DFT results

Formula & Symmetry & System & Theory & Ionization energy [eV] \\
\hline
Sr4W3S7 & Fm-3m & (100) surface & DFT-r2SCAN & 3.4 \\
La$_{3}$AsSe$_{3}$(11$\bar{2}$0) surface & R3c & - & DFT-r2SCAN & 4.7 \\
Mg$_{2}$PaN$_{3}$(131) surface & C2/m & - & DFT-r2SCAN & 3.6 \\
CuGa$_{4}$As$_{3}$S$_{2}$(001) surface & I$\bar{4}$m2 & - & DFT-r2SCAN & 5.7 \\